{"formula": "an O vacancy near the interface of amorphous Al2O3 on β-Ga2O3(-201)", "case": "3.1 Å into the β-Ga2O3 from interface 2, at a site bonded to 3 Ga", "xc": "HSE06", "remark": "one site in one model; this method missed its lab check", "(+2/0) charge transition level above the VBM of β-Ga2O3 [eV]": 3.35, "transition level below conduction band of β-Ga2O3 (+2/0) [eV]": 0.84, "(+2/0) charge transition level above the VBM of amorphous Al2O3 [eV]": 2.65, "CTL (+2/0) depth below the a-Al2O3 CBM [eV]": 2.79}